Computed values

| formula | space group | system | functional | remark | result |
|---|---|---|---|---|---|
| orthorhombic Ca₂GePd₄Sb₂Si | Amm2 | - | PBEsol | - | E_f -0.75 eV/atom |
| trigonal C₃SiTiV | P3m1 | under 1.5 GPa | PBEsol | - | density of states within about 0.2 eV of the Fermi energy 0.428 states/eV per atom |
| CaZn3S2Se2 | Amm2 | - | PBEsol | without LO-TO splitting | highest phonon wavenumber at q = 0 (without LO–TO splitting) 338 cm⁻¹ |
| LaYSc2Sb2 | Imma | - | rSCAN | - | density of states within about 0.4 eV of the Fermi energy 0.902 states/eV per atom |
| trigonal GaIn₂NSb₂ | P3m1 | -1.5% equibiaxial strain in (112̄0) | PET-OMat-S (machine-learned potential) | - | mean atomic volume 26.5 Å³ per atom |
| orthorhombic Cl₄Fe | Cmmm | - | rev-vdW-DF2 | - | calculated band gap 0.34 eV |
| monoclinic AlInSe₂ | C2/m | - | HSE06 | - | E_f -0.76 eV/atom |
| WMo2Se2Te4 | P3m1 | -1% biaxial strain in the (0001) plane | SCAN+rVV10 | - | average in-plane stress (σxx + σyy)/2 (tensile > 0) -1.839 GPa |
| tetragonal CGa₂Mn₂Y | P4/mmm | - | PBEsol+DMFT | - | calculated band gap 0.00 eV |
| tetragonal Cu₂IrMn | I4/mmm | - | r2SCAN | - | density of states within about 0.2 eV of the Fermi energy 0.575 states/eV per atom; mean Fermi speed 3.822 10⁵ m/s; spin polarization around the Fermi energy 6.53 %; max. atomic spin moment ms 3.843 μ_B |
| orthorhombic GaInS₃ | Cmc2₁ | - | MACE-MPA-0+D3(BJ) (machine-learned potential) | without LO-TO splitting | highest phonon wavenumber at q = 0 (without LO–TO splitting) 370 cm⁻¹ |
| ZrSnO4 | I-4m2 | +2.4% biaxial strain in the (001) plane, other dimensions held | rigid-ion Morse (force field) | - | E_strained − E_unstrained 24.39 meV atom⁻¹; average in-plane stress (σxx + σyy)/2 (tensile > 0) 10.99 GPa |
| monoclinic HKO₂Se | P2₁/m | - | SevenNet-0 (machine-learned potential) | - | E_f -0.94 eV/atom |
| Ba3SrAg4P2As2 | Cm | - | r2SCAN | - | reciprocal of the direction-averaged inverse hole effective mass 0.092 mₑ; highest zone-center phonon frequency of the computed cell 257.8 cm⁻¹; mixing energy relative to Sr₂Ag₂PAs and Ba₂Ag₂PAs in the P6̄m2 structure 4.936 meV atom⁻¹ |
| SrLaAgSe3 | Cmcm | - | PBE0 | - | calculated band gap 2.93 eV |
| hexagonal CuPt₃ | P6₃/mmc | - | r2SCAN | - | mean atomic volume 14.5 Å³ per atom |
| tetragonal CrRh₄ | I4/m | uniaxially strained by +1% along [100], zero transverse strain | PBEsol | - | net magnetic moment μ 0.27 Bohr magnetons per atom |
| tetragonal Bi₃IO₄ | P4/mmm | - | BEEF-vdW | - | lowest zone-centre optic mode frequency (negative when imaginary) 45.52 cm⁻¹ |
| KIrS2 | R-3m | - | r²SCAN+D3(BJ)-ATM | - | static dielectric constant 9.5 |
| HfTaIn4 | P4/mmm | - | HISS+SOC | - | bulk modulus B 97 GPa |
| trigonal Al₂O₆W | P3̄1m | -1.2% equibiaxial strain in (0001) | PBEsol | - | E_strained − E_unstrained 4.046 meV atom⁻¹; average in-plane stress (σxx + σyy)/2 (tensile > 0) -5.867 GPa |
| Cd5SnS5Te | P3m1 | - | HSE06 | - | lowest zone-centre optic mode frequency (negative when imaginary) 11.67 cm⁻¹ |
| trigonal Bi₂EuMn₂ | P3̄m1 | - | PET-OMat-S (machine-learned potential) | not the ground state | mean atomic volume 28.6 Å³ per atom |
| cubic NbPd₂Sn | Fm3̄m | - | PBEsol | - | E_f -0.33 eV/atom |
| hexagonal BiCa₂Li₂Sb | P6̄m2 | - | optB88-vdW | - | Hill shear modulus 29.87 GPa; Hill-averaged Young's modulus 70.33 GPa; stiffness matrix element C11 86.87 GPa; stiffness matrix element C12 17.16 GPa; stiffness matrix element C13 19.93 GPa |
| CaSr2Sb2 | P-3m1 | - | vdW-DF3-opt1 | - | ΘD (elastic) 187.2 K |
| trigonal Co₅IrNi₃ | P31m | - | PET-OMat-S (machine-learned potential) | - | mean atomic volume 11.3 Å³ per atom |
| monoclinic AlAu₃Rh₂S₆ | C2/m | - | MGGAC | - | reciprocal of the direction-averaged inverse hole effective mass 0.929 mₑ |
| tetragonal Ba₅Mg | P4/mmm | - | r2SCAN | - | density of states within about 0.2 eV of the Fermi energy 1.560 states/eV per atom; orientationally averaged unscreened plasma frequency 1.996 eV; intraband plasma frequency ωp (E ∥ ab) 2.215 eV; Drude plasma energy ħω_p along the c axis 1.462 eV; orientation-averaged ρλ product 34.16 10⁻¹⁶ Ω m²; ρλ figure of merit for basal-plane transport 27.75 10⁻¹⁶ Ω m² |
| zinc blende CSn | F4̄3m | - | PBEsol | - | calculated band gap 0.78 eV |
| rhombohedral CuS₃Sn | R3̄ | - | LDA | - | density of states within about 0.2 eV of the Fermi energy 0.688 states/eV per atom |
| tetragonal Cu₂GaInSe₄ | I4̄ | +2% axial strain in the [110] direction | GAM | - | E_strained − E_unstrained 1.660 meV atom⁻¹; σ (uniaxial, tension positive) 1.101 GPa |